Calculated properties

1. Pt4CuAuIn2 (P4/nmm), 2 + 2 superlattice: SevenNet-l3i5 (machine-learned potential) compression modulus 169 GPa
2. A-type Y2O3 (P-3m1): BLYP compression modulus 130 GPa [experimental value: Y2O3 (Ia-3): bulk modulus = 143 GPa]
3. fluorite-type PtAl2 (Fm-3m): DFT-PBEsol compression modulus 139 GPa
4. KRbTiCl5 (Pmm2), 2 + 2 superlattice: MACE-MPA-0 (machine-learned potential) compression modulus 15 GPa
5. ordered Ba<sub>0.5</sub>Sr<sub>0.5</sub>PbBr (R-3m), m/n superlattice, m = 2, n = 2: SevenNet-l3i5 (machine-learned potential) compression modulus 24 GPa
6. bct Sn (I4/mmm): PET-OMat-S (machine-learned potential) (remark: doubtful: it relaxed to a cell whose proportions differ from the given one's by over 8%) compression modulus 49 GPa [experimental value: bulk modulus = 56.65 GPa (body-centered tetragonal, high-pressure phase, extrapolated to zero pressure, diamond anvil XRD)]
7. AlSe (Fm-3m): DFT (LDA) compression modulus 73 GPa
8. YbPdPtPb (P4/mmm), 1 + 1 superlattice: DFT-PBEsol compression modulus 100 GPa
9. Mg<sub>2</sub>Cd<sub>2</sub>CoCu<sub>3</sub> (P4mm), m/n superlattice, m = 1, n = 1: DFT-r2SCAN compression modulus 85 GPa
10. ordered Ba<sub>0.5</sub>Ca<sub>0.5</sub>Ag<sub>2</sub>Ge<sub>2</sub> (P4/mmm), m/n superlattice, m = 1, n = 1: PET-MAD-S 1.6 (machine-learned potential) compression modulus 67 GPa
11. PbMgSeTe (P6<sub>3</sub>mc): PET-OMat-S (machine-learned potential) compression modulus 27 GPa
12. NiSiGe (P4/mmm), 2 + 2 superlattice: DFT-r2SCAN compression modulus 138 GPa